According to PBEsol ΔSCF on r2SCAN+rVV10 geometries, a surface Ti atom (bonded to 5 N, and to Br of the adsorbate; level with the adsorbate-free surface's top heavy atom) beside reacted HBr (split into Br (on Ti) and H (on Ti)) on clean TiN(100) (adsorbed at a surface density of 0.86 × 10¹⁴ per cm²) (remark: its lab check passed, but had no case like this; other products may be lower) has a core-level Ti 2p3/2 binding-energy shift (relative to the substrate's own line) of 0.38 eV.

According to BEEF-vdW on rescaled rev-vdW-DF2 geometries, a single platinum solute atom on a substitutional site 4.5 Å below the (111) surface of palladium (remark: the same calculation in rev-vdW-DF2 missed its lab check on pure metals) has a substitution energy (Pt taken from solid Pt, Pd returned to solid Pd) of -0.07 eV.

According to ωB97M-V//ωB97X-D3(BJ), the gas-phase dissociation GeH2(NH3)⁻ (in loosely held pieces) → GeH(NH3)⁻ (as loosely held pieces) + H (remark: not checked against measurements) has a dissociation energy at 0 K of 2.87 eV.

According to HSE06 ΔSCF on r2SCAN+rVV10 geometries, a C atom (in C12H33N4Zr; bonded to 2 H, N and C; C-N 1.45 Å, C-C 1.53 Å; one of 3 alike) of reacted Zr(NEtMe)4 (turned into C12H33N4Zr (with H from the slab, on O)) on OH-terminated α-quartz SiO₂(0001) with 9.7 OH nm⁻² as geminal silanols (adsorbed at a surface density of 0.70 × 10¹⁴ per cm²) (remark: its lab check passed, but had no case like this; other products may be lower) has a core-level C 1s binding energy (from the vacuum level of the adsorbate-free surface, calibrated to one measured line) of 290.72 eV.

According to r²SCAN, an O atom (bonded to 2 Ga; to 1 In and 2 Ga without the defect; 2.68 Å from the defect) at an O vacancy holding one H (charge -1; as H on metal; the missing O was bonded to 2 In, 1 Ga and 1 Zn; nearest metals Zn at 1.6 Å, Ga at 2.2 Å, In at 2.4 Å, Ga at 3.1 Å and In at 3.3 Å) in InGaZnO₄ in the amorphous state (remark: such values missed their lab check; a learned potential made the glass; metals trap two of the electrons, and in HSE06 such forms are almost never as stable as charge +1; the sign means little, as η is near 1) has a quadrupole coupling C_Q of ¹⁷O of -4.70 MHz and a field-gradient asymmetry η of 0.93.

At the RPBE//rev-vdW-DF2 level, the reaction Ta(CH3O)5(g) + 2 SiHCl3(g) → TaSi2(s) + 5 CO(g) + 11/2 H2(g) + 6 HCl(g) (remark: this method missed its lab check, putting depositions too far uphill) shows an electronic reaction energy of 13.27 eV, a reaction free energy with each gas at 1 bar (200 °C) of 2.93 eV, a reaction free energy with each gas at 1 bar (300 °C) of 1.17 eV and a reaction free energy with each gas at 1 bar (400 °C) of -0.59 eV.

According to r²SCAN, Ta on Cu's site at the top of the slip by 1/2[1-10] on (110) in Cu in Fm-3m (remark: not checked against measurements; the reference site may not be converged) has a segregation energy (on the site nearest the fault plane, negative if bound) of 0.005 eV and a segregation energy (on the lowest site near the fault, negative if bound) of -0.163 eV.

At the r²SCAN level, a free-standing (010) nanofilm (thickness 1.84 nm) of nickel monosilicide (NiSi) in Pnma, orthorhombic (slab of 11 atomic layers, ordered O adlayer (3.5 atoms/nm²) on the top surface, 300 K, transport along [100], projected onto atomic spheres) shows a share of the ballistic conductance (layer 6 from the top, Ni/Si) of 9.3 %, a share of the ballistic conductance (layer 7 from the top, Ni/Si) of 9.2 %, a share of the ballistic conductance (layer 8 from the top, Ni/Si) of 8.9 %, a share of the ballistic conductance (layer 9 from the top, Ni/Si) of 8.6 %, a share of the ballistic conductance (layer 10 from the top, Ni/Si) of 9.2 % and a share of the ballistic conductance (layer 11 from the top, Ni/Si) of 11.9 %.

At the r2SCAN+rVV10 level, one Ti atom on suspended single-layer 1H-WS₂ with one O substituting for S on the upper side (landing site when arriving from above) shows a Bader charge of Ti of 1.32 e, a Hirshfeld moment of Ti of 1.44 μB, a net spin moment of 2 μB, a shortest Ti-O distance of 1.83 Å, a shortest Ti-S distance of 2.46 Å and a shortest Ti-W distance of 2.62 Å.

At the r²SCAN level, an H atom (of a hydroxyl; nearest O at 0.985 and 1.91 Å; its O has Zn at 2.12 Å (which has 4 O), In at 2.20 Å (5 O), In at 2.27 Å (4 O)) at interstitial H (charge -1; as a hydroxyl; nearest metals In at 2.5 Å, Zn at 2.7 Å, In at 2.7 Å, In at 2.8 Å and Zn at 3.1 Å) in amorphous oxide with a metal composition of In:Ga:Zn = 3:1:1 (remark: such values missed their lab check, which had only other elements; a learned potential made the glass; it may ionize in a larger cell; metals trap two of the electrons, and in HSE06 such forms are almost never as stable as charge +1) shows a quadrupole coupling C_Q of ²H of 0.235 MHz and a field-gradient asymmetry η of 0.02.

At the r2SCAN+rVV10 level, w-GaN:Sc with Sc at 41.7% of cation sites, located in every other (0001) cation plane (unstressed, Ga₂₈Sc₂₀N₄₈ simulation cell, collective (uniform) polarization switching through a layered hexagonal intermediate structure) shows a spontaneous polarization (half the charge switched along c) of 113.4 μC/cm², a mean travel of the anions relative to the cations of 1.191 Å and an effective charge of an anion over its travel of -2.98 e.

According to HSE, nitrogen-site phosphorus in ordered Ga₀.₁₂₅Al₀.₈₇₅N in Cm, monoclinic (ordered alloy, Wyckoff position 2a, neighbors: 3 Al + 1 Ga, mean distance 1.91 Å) (remark: a further charge may be stable) has a highest stable charge of 6 e and a lowest stable charge of 0.00 e.

At the r2SCAN+rVV10 on r2SCAN geometries level, decohesion between adjacent (100) planes in nickel monoaluminide (NiAl) in Pm3̄m, cubic (interlayer spacing 1.43 Å at the cut, Ni termination on one face and Al on the other) (remark: not checked against measurements; r2SCAN probably overstates the clean faces' magnetism) shows a relaxed work of separation (both faces together, in the 1×1 cell) of 5.71 J/m², a rigid work of separation (both faces together, unrelaxed) of 5.85 J/m² and a peak traction (in rigid separation, estimated at r2SCAN's peak opening) of 30.8 GPa.

At the r²SCAN level, vacancy-trapped fluorine in wolfram (W) in Pm3̄n, cubic (lowest-energy W site, F coordinated by 3 W) shows a Bader charge of F of -0.77 e and a Bader volume of F of 8.9 Å³.

According to HSE06 on r2SCAN geometries, an O atom (bonded to 3 Ga; 2.79 Å from the defect) at an O vacancy holding one H (charge +1; as H on metal; the missing O was bonded to 1 In and 2 Ga; nearest metals Ga at 1.8 Å, In at 2.1 Å, Ga at 2.8 Å, Ga at 3.2 Å and Ga at 3.2 Å) in amorphous oxide with a metal composition of In:Ga:Zn = 1:3:2 (remark: such values missed their lab check; a learned potential made the glass) has a quadrupole coupling C_Q of ¹⁷O of 5.36 MHz.

At the r²SCAN level, Al replacing Si at the 90° Lomer dislocation in elemental silicon (Si) in Fd3̄m, cubic (Burgers vector 1/2⟨110⟩, line along ⟨110⟩, glide plane (001), core structure: 5/7 ring, one defect per 15.4 Å of line) (remark: this method missed its lab check; the crystal between the cell's cores is strongly sheared) shows a binding energy to the dislocation (positive if they attract, charge -1) of 0.99 eV.